First-principles data

crystal  space group  case  theory  ¹³C isotropic hyperfine parameter a_iso [MHz]  ¹³C anisotropic hyperfine parameter b (A∥ = a + 2b) [MHz]  atomic spin population (Voronoi partitioning) [electrons]
zinc-blende silicon carbide  -  B_Si–C_Si complex, 3C polytype, charge 0, spin 1/2, about Cs symmetry, nucleus: C with 4 Si at 1.88 to 1.89 Å, 2.94 Å from the atom with the most spin, mean of 2 alike  PBEsol on HSE06 geometries  11.5  4.44  0.041
C (carbon)  Fd-3m, no. 227  Mo_C, charge +1, spin 1/2, about C2v symmetry, nucleus: C with 3 C at 1.50 to 1.52 Å and 1 Mo at 1.85 Å, 1.85 Å from the atom with the most spin, mean of 2 alike  PBEsol on HSE06 geometries  -10.5  -1.02  0.021